* CoB in Pnma, compare: elements: PBEsol electronic band gap from the PBE functional revised for solids (PBEsol) 0.00 eV [measured: band gap 0 eV (a metal, no gap)]
* fluorite-type Al2Au: r2SCAN K0 119 GPa